| formula | space group | case | functional | remark | log10 of the equilibrium pairing constant (the pairs' concentration over the product of the lone atoms', all per host atom, in dilute solution at 100 °C) | log10 of the equilibrium pairing constant (the pairs' concentration over the product of the lone atoms', all per host atom, in dilute solution at 400 °C) |
|---|---|---|---|---|---|---|
| Mo | Im3̄m, cubic | interstitial-interstitial C–H complex, 108 atoms in the defect-free supercell | RPBE on rescaled r2SCAN geometries | not checked against measurements; the interaction reaches far, so further shells and periodic images may matter; only an order of magnitude, with no vibrational entropy | 1.8 | 1.3 |
| RuAl | Pm3̄m, cubic | Cu_Ru-O_i pair, CsCl-type structure, 108-site supercell | RPBE on rescaled r2SCAN geometries | not checked against measurements; the interaction reaches far, so further shells and periodic images may matter; only an order of magnitude, with no vibrational entropy | 2.7 | 1.9 |
| Cu | Fm3̄m, cubic | Rh_Cu–F_Cu defect pair, 108 atoms in the defect-free supercell | PBEsol on rescaled r2SCAN geometries | not checked against measurements; only an order of magnitude, with no vibrational entropy | 0.5 | 0.4 |